Calculated properties

vacuum-separated Hf0.5Zr0.5O2 (001) slab containing 6 cation layers and constructed from the monoclinic structure (space group P21/c), 2×1 cell with Hf and Zr in alternating planes, unpassivated surfaces, 2 Ga replacing Hf and 1 O vacancy per 53-Å² cell, dopants centrally placed by r²SCAN on r²SCAN+rVV10 geometries (remark: not checked against measurements; the doped film is only metastable; its sign can depend on which middle layer the dopants took) -> vacuum-level step of the doped film minus that of the undoped film (each as the originally higher-level face minus the other) -0.24 eV
cubic BN (F-43m) with a 1.56% Zn fraction on the B sublattice (1.3×10²¹ cm⁻³), neutral dopants in a periodic supercell, undoped r2SCAN lattice parameters by r2SCAN (remark: not checked against measurements) -> average linear lattice strain if the cell were allowed to relax 0.428 %, relative change in lattice parameter per unit dopant concentration 3.22 Å^3, calculated lattice-strain contribution to the doping-induced band gap change -0.017 eV